DFT results

r²SCAN predicts that monoclinic OsRu3Te4Se4 [C2/m, monoclinic] has an enthalpy of mixing ΔH_mix from the P2/m end members OsTeSe and RuTeSe of -0.758 meV atom⁻¹.